DFT results

With r2SCAN meta-GGA, we obtain for ZnBeGe2As4 (I-42m, No. 121) a u_rms of Be along c at 298 K of 0.095 angstrom, a root-mean-square displacement of beryllium perpendicular to the c axis at 298 K of 0.095 angstrom, a u_rms of Zn along c at 298 K of 0.099 angstrom, a root-mean-square displacement of zinc perpendicular to the c axis at 298 K of 0.096 angstrom, a u_rms of Ge along c at 298 K of 0.084 angstrom and a root-mean-square displacement of germanium perpendicular to the c axis at 298 K of 0.082 angstrom. Calculations on holes in BaSn2O4H2 (P2_1/m, No. 11) with HSE06 + SOC yield a thermopower S with 1e+18 carriers/cm³ at 900 K of 714 μV K⁻¹, a thermopower S with 1e+19 carriers/cm³ at 900 K of 516 μV K⁻¹, a thermopower S with 1e+20 carriers/cm³ at 900 K of 318 μV K⁻¹ and a thermopower S with 1e+21 carriers/cm³ at 900 K of 126 μV K⁻¹. Calculations on Ga2Th (P6/mmm, No. 191) with r2SCAN + SOC (remark: The undoped crystal's own electrons and holes change the coefficient by 10 μV/K or more up to 10²¹ per cm³ at 300 K, up to 10²¹ at 600 K and up to 10²¹ at 900 K, and the second set's often at heavier doping and lower temperature too. Those values, of which some even have their sign reversed, hang on the overlap, and on giving electrons and holes the same relaxation time. r2SCAN can close a real gap) yield a S_undoped(300 K) with DOS scattering of -7 μV K⁻¹, a S_undoped(600 K) with DOS scattering of -6 μV K⁻¹ and a S_undoped(900 K) with DOS scattering of -1 μV K⁻¹. With HSE06 + SOC, we obtain for holes in Sr4BaS5 (Immm, No. 71) a thermopower S with 1e+18 carriers/cm³ at 600 K of 681 μV K⁻¹, a thermopower S with 1e+19 carriers/cm³ at 600 K of 483 μV K⁻¹, a thermopower S with 1e+20 carriers/cm³ at 600 K of 294 μV K⁻¹ and a thermopower S with 1e+21 carriers/cm³ at 600 K of 136 μV K⁻¹. Calculations on the Pd 3d core level of Pd2CoTe2 (Ibam, No. 72) (reference: palladium, in space group 225) with r2SCAN meta-GGA yield a binding energy EB (EF = 0) of 336.15 eV, a BE shift of 1.07 eV, an initial-state component of the XPS chemical shift of 0.53 eV and a final-state part of the XPS binding energy shift of 0.54 eV. With r2SCAN meta-GGA, we obtain for PbZrO3 (lead zirconium oxide) (P2_1/c, No. 14) (at a temperature of 600 K) a frequency below which phonons contribute 50% of κL in 100 nm grains of 44 cm-1 and a frequency below which phonons contribute 90% of κL in 100 nm grains of 300 cm-1. With r2SCAN + SOC, we obtain for electrons in pyrochlore Y2Ge2O7 (Fd-3m) a maximum PF/τ at room temperature of 2.4 ×10¹⁰ W/(m K² s), a maximum PF/τ at 600 K of 6.6 ×10¹⁰ W/(m K² s) and a maximum PF/τ at 900 K of 12 ×10¹⁰ W/(m K² s). With r2SCAN meta-GGA, we obtain for Na5AuO4 (C2/m) (at 300 K) a frequency below which phonons contribute 50% of κL in 100 nm grains of 71 cm-1 and a frequency below which phonons contribute 90% of κL in 100 nm grains of 220 cm-1. Calculations on UN2 (Fm-3m) with HSE06 + SOC yield an intrinsic charge-carrier density (ni, 900 K) of 2.5e+17 cm^-3. Calculations on holes in Ge3N4 (germanium(IV) nitride) (P31c, No. 159) with HSE06 + SOC yield a thermopower S with 1e+18 carriers/cm³ at 900 K of 709 μV K⁻¹, a thermopower S with 1e+19 carriers/cm³ at 900 K of 510 μV K⁻¹, a thermopower S with 1e+20 carriers/cm³ at 900 K of 310 μV K⁻¹ and a thermopower S with 1e+21 carriers/cm³ at 900 K of 96 μV K⁻¹. Calculations on holes in YTeO6N (Cmce, No. 64) with r2SCAN + SOC yield a thermopower S with 1e+18 carriers/cm³ at 900 K of 780 μV K⁻¹, a thermopower S with 1e+19 carriers/cm³ at 900 K of 582 μV K⁻¹, a thermopower S with 1e+20 carriers/cm³ at 900 K of 384 μV K⁻¹ and a thermopower S with 1e+21 carriers/cm³ at 900 K of 190 μV K⁻¹. With r2SCAN meta-GGA, we obtain for omeiite (OsAs2) (Pnnm, No. 58) a maximum polar LO phonon wavenumber of 288 cm-1.